DFT results

Q: What does HSE06 give for La4Zn2O (I4/mmm)?
A: The elastic stiffness constant C33 is 88.28 GPa, the elastic stiffness constant C44 is 15.44 GPa, the Poisson's ratio from the Hill-averaged bulk and shear moduli is 0.313, the speed of sound (longitudinal, polycrystalline) is 3.807 km/s, the polycrystalline shear wave velocity is 1.987 km/s and the Debye temperature derived from elastic moduli is 220.1 K.

Task: estimate the PBEsol result for BaGeN2 (P4/nmm).
Answer: elastic stiffness constant C33 177.1 GPa, elastic stiffness constant C44 37.23 GPa and Poisson's ratio from the Hill-averaged bulk and shear moduli 0.367

Task: estimate the PBEsol result for Zr3C2N (I4/mmm).
Answer: elastic stiffness constant C33 530.2 GPa, elastic stiffness constant C44 167.2 GPa, Poisson's ratio from the Hill-averaged bulk and shear moduli 0.204, speed of sound (longitudinal, polycrystalline) 8.422 km/s, polycrystalline shear wave velocity 5.134 km/s and Debye temperature derived from elastic moduli 728.5 K

Q: What does PBEsol give for TiSiO4 (titanium orthosilicate) (I-4)?
A: The elastic stiffness constant C33 is 132.6 GPa, the elastic stiffness constant C44 is 34.11 GPa, the Poisson's ratio from the Hill-averaged bulk and shear moduli is 0.389, the speed of sound (longitudinal, polycrystalline) is 8.693 km/s, the polycrystalline shear wave velocity is 3.706 km/s and the Debye temperature derived from elastic moduli is 456.0 K.